Computed values

| crystal | theory | remark | dissociation energy D_0 [eV] |
|---|---|---|---|
| the gas-phase dissociation SFBr⁻ → SBr⁻ + F | ωB97M-V//ωB97X-D3(BJ) | not checked against measurements | 2.85 |